DFT results

Formula, Space group, Case, Functional, Bader charge on Ar [e], V_Bader(Ar) [Å^3]
tantalum carbide TaC, "Fm-3m, cubic", "argon at an interstitial site (Ar_i), ground-state configuration, Ar substitutes on the C sublattice and kicks the C atom out, 6 C + 6 Ta nearest neighbours, C atoms displaced from ideal positions", DFT-r2SCAN, -0.25, 13.4